Calculated properties

MgV2Se4 (#15) by r²SCAN+rVV10 -> energy of formation -1.09 eV per atom
ScFeCo (Imma) by r²SCAN -> energy of formation -0.27 eV per atom
titanium(IV) oxide-OI by r²SCAN -> energy of formation -3.27 eV per atom [experiment: formation enthalpy = -941.8 kJ/mol (brookite, 298 K)]
Fe2Ni2PdAs4 (P21/m) by r²SCAN+rVV10 -> energy of formation -0.18 eV per atom
In4As2S3 (#156) by r²SCAN+rVV10 -> energy of formation -0.49 eV per atom
Cu2BeO4 (#227) by r²SCAN+U -> energy of formation -1.18 eV per atom
GeMoSe5 (#160) by r²SCAN+rVV10 -> energy of formation -0.12 eV per atom
Np2Pt2Bi (#127) by r²SCAN -> energy of formation -0.96 eV per atom